Q: What does r²SCAN+SOC give for NbCu3 [No. 194]?
A: The V/N is 13.3 Å3/atom.

Q: What does hybrid DFT (HSE06) give for WTaGe2Si2 [No. 38]?
A: The calculated band gap Eg is 0.00 eV.

Task: estimate the DFT-PBEsol result for Y2RuP [No. 38].
Answer: E_form -0.94 eV/atom

Task: estimate the MACE-MPA-0 (machine-learned potential) result for Zr2WTiSi4 [No. 6] (remark: without LO-TO splitting).
Answer: highest phonon wavenumber at q = 0 (without LO–TO splitting) 381 1/cm

Q: What does r²SCAN+D3(BJ) give for Ba2CdH6 [Fm-3m] (remark: without LO-TO splitting)?
A: The highest phonon wavenumber at q = 0 (without LO–TO splitting) is 1245 1/cm.

Task: estimate the PET-OMat-S (machine-learned potential) result for ZnTiN2 [No. 122] (+3% (001) biaxial strain).
Answer: strain energy Es 10.34 meV atom⁻¹ and average in-plane stress (tensile positive) 4.361 GPa

Task: estimate the hybrid DFT (HSE06) result for Mg2PbSe2S [No. 12].
Answer: max. Γ phonon freq. (computed cell) 311.9 1/cm and mixing energy relative to Mg2PbS3 and Mg2PbSe3 in the P-3m1 structure 4.112 meV atom⁻¹

Q: What does r²SCAN+D3(BJ) give for MgZn2O3 [No. 36]?
A: The ⟨ε∞⟩ is 3.630 and the long-wavelength index of refraction (isotropic average) is 1.905.

Q: What does DFT-PBEsol give for SrLuAuSTe2 [No. 63]?
A: The E_form is -1.26 eV/atom.

Task: estimate the rev-vdW-DF2 result for CsRb2YI6 [No. 146] (remark: doubtful).
Answer: directional harmonic mean hole mass ⟨1/mh*⟩⁻¹ 1.121 m0

Q: What does OFR2 give for NbZr2Zn3 [No. 123]?
A: The N(E) within ~0.4 eV of EF is 0.687 states/eV per atom.

Task: estimate the DFT (r2SCAN) result for HfSn3S6Se2 [No. 166] (remark: doubtful).
Answer: directional harmonic mean hole mass ⟨1/mh*⟩⁻¹ 0.934 m0

Task: estimate the r²SCAN-L result for In4C3 [No. 166].
Answer: E_form 0.83 eV/atom

Q: What does DFT-PBEsol give for GaAlN2 [No. 59] (-2% (100) biaxial strain)?
A: The strain energy Es is 14.24 meV atom⁻¹ and the average in-plane stress (tensile positive) is -13.17 GPa.

Task: estimate the DFT-PBEsol result for Ti3Mo2Ni [No. 123].
Answer: K0 180 GPa

Q: What does DFT (r2SCAN) give for YIn2GaN4 [No. 111]?
A: The directional harmonic mean hole mass ⟨1/mh*⟩⁻¹ is 1.172 m0.

Task: estimate the DD-r²SCANH result for GdCuO2 [No. 194] (-2% (0001) biaxial strain).
Answer: calculated band gap Eg 4.23 eV

Q: What does DFT-PBEsol give for Au2Pd3In [No. 187]?
A: The N(E) within ~0.2 eV of EF is 1.216 states/eV per atom, the Voigt–Reuss–Hill shear modulus is 23.80 GPa, the VRH Young's modulus is 67.73 GPa, the C11 is 189.3 GPa, the C12 is 140.2 GPa and the C13 is 121.3 GPa.

Task: estimate the DFT (LDA) result for KCdSbBr3Cl3 [No. 1] (remark: doubtful: it relaxed to a cell whose proportions differ from the given one's by over 8%).
Answer: directional harmonic mean hole mass ⟨1/mh*⟩⁻¹ 1.283 m0 and mixing energy relative to KCdSbCl6 and KCdSbBr6 in the P312 structure -3.487 meV atom⁻¹

Task: estimate the DFT-PBEsol result for CuCrO2 [No. 63] (pressurized to 1.5 GPa).
Answer: unit-cell edge length a 2.946 Å, lattice constant b 4.888 Å, unit cell dimension c 11.50 Å, ρ 5.919 g cm⁻³, mean nearest-neighbour (NN) spacing 1.865 Å and minimum distance from O to its nearest neighbors 1.832 Å

Q: What does vdW-DF2 give for Cd4Se3S [P-43m]?
A: The mixing energy relative to CdS and CdSe in the F-43m structure is 4.690 meV atom⁻¹.

Q: What does DFT-PBEsol give for Cd5S3Te2 [No. 160]?
A: The E_form is -0.49 eV/atom.

Q: What does DFT-PBEsol give for FrTlIBr [No. 10] (remark: doubtful)?
A: The directional harmonic mean hole mass ⟨1/mh*⟩⁻¹ is 0.922 m0.

Q: What does DFT (r2SCAN) give for LaYTl2S4 [No. 10] (+0.8% (001) biaxial strain)?
A: The calculated minimum direct band gap is 2.262 eV.

Task: estimate the LDA (VWN) result for SrCdAsI [No. 166].
Answer: directional harmonic mean hole mass ⟨1/mh*⟩⁻¹ 0.253 m0

Q: What does evGW0@PBEsol give for CdZn3SeTe3 [Amm2]?
A: The calculated band gap Eg is 1.72 eV.

Q: What does HISS give for HgMg4Se2Te3 [No. 160]?
A: The electron effective mass is 0.16 m0.

Q: What does SevenNet-l3i5 (machine-learned potential) give for Mo2GeSi3 [Amm2]?
A: The K0 is 200 GPa.

Q: What does r²SCAN+rVV10 give for HRhS2 [Pmn21] (+2% biaxial strain in the (010) plane)?
A: The V/N is 15.9 Å3/atom.

Task: estimate the DFT (r2SCAN) result for LiLuSTe [No. 156] (remark: without LO-TO splitting).
Answer: highest phonon wavenumber at q = 0 (without LO–TO splitting) 384 1/cm

Q: What does DFT-PBEsol give for ZrGe [No. 63] (+1.5% (001) biaxial strain) (remark: without LO-TO splitting)?
A: The highest phonon wavenumber at q = 0 (without LO–TO splitting) is 249 1/cm.

Q: What does SCAN give for Hf2V3Mn [No. 166]?
A: The E_form is -0.10 eV/atom.